hexagonal Ru9Rh (space group P-6m2, no. 187), -3% (0001) biaxial strain, out-of-plane dimension fixed; r2SCAN; theoretical band gap 0.00 eV
ilmenite-type magnesium metastannate (space group R-3, no. 148); HSEsol; theoretical band gap 4.37 eV; vs measured: MgSnO3 (phase not stated): optical gap = 3.38 eV (film, direct allowed, spray-deposited from 1:1 Mg:Sn solution, annealed at 500 C, Tauc plot)